| Crystal | Space group | Functional | Shear modulus [GPa] | Young's modulus [GPa] |
|---|---|---|---|---|
| Sr₃Cd₂Sb₄ | #12 | r²SCAN | 22 | 54 |
| MnScO3 | P63cm | r²SCAN | 79 | 209 |
| rosiaite-type calcium metaantimonate | - | r²SCAN | 57 | 147 |
| rubidium tetrathiotungstate | #62 | r2SCAN+rVV10 | 11 | 27 |
| half-Heusler yttrium platinum bismuthide | - | r²SCAN | 46 | 120 |
| HgZn3Te4 | Pmn21 | r²SCAN | 21 | 56 |
| yttrium mononitride | #194 | r2SCAN+rVV10 | 55 | 145 |
| Th₂B₂C₃ | #12 | r²SCAN | 96 | 242 |
| FeZn₆ | #225 | r²SCAN | 43 | 112 |
| CdIn4Sb4S | R3m | r²SCAN | 21 | 55 |
| B2 HfCo | Pm-3m | r²SCAN | 85 | 216 |
| TlNi2S2 | I4/mmm | r²SCAN | 19 | 52 |
| BeSiAsP | #9 | r²SCAN | 70 | 167 |
| Ta5Ga2C3 | R-3m | r²SCAN | 142 | 354 |
| Mn₂B₃ | #63 | r²SCAN | 161 | 368 |
| Fe₅Ni₂ | #166 | r²SCAN | 60 | 162 |
| V₃WMo | #12 | r²SCAN | 45 | 128 |
| Ba₂MgFe₂B₂P₄O₁₈ | #1 | r2SCAN+U | 47 | 122 |
| BaGeN2 | Cmce | r²SCAN | 28 | 77 |
| In₃AsP₂ | #9 | r2SCAN+rVV10 | 32 | 83 |
| Li₃AuBi | #11 | r²SCAN | 17 | 45 |
| NaGeSbO5 | C2/c | r²SCAN | 53 | 136 |
| ilmenite-type LiAsO3 | R-3 | r2SCAN+rVV10 | 58 | 148 |
| B2 ScAl | - | r²SCAN | 46.9 | 118 |